Calculated properties

According to PBEsol+SOC, hcp Au (space group P63/mmc) (+1.6% biaxial strain in the (11-20) plane) has a density of states within about 0.2 eV of the Fermi energy of 0.334 states/eV per atom and a mean Fermi speed of 11.50 10⁵ m/s.
According to PBE, tantalum carbide (TaC) (space group P63mc, hexagonal) (remark: doubtful) has a density of states within about 0.2 eV of the Fermi energy of 0.365 states/eV per atom.
At the r2SCAN+D3(BJ) level, Re2S3Se (space group P3m1, trigonal) (P = 1.5 GPa) shows a density of states within about 0.2 eV of the Fermi energy of 0.875 states/eV per atom.
According to PBE, TaTi4C5 (space group I4/mmm) (+1.6% biaxial strain in the (100) plane) has a density of states within about 0.2 eV of the Fermi energy of 0.224 states/eV per atom, a strain energy of 9.062 meV per atom and an average in-plane stress (σxx + σyy)/2 (tensile > 0) of 8.653 GPa.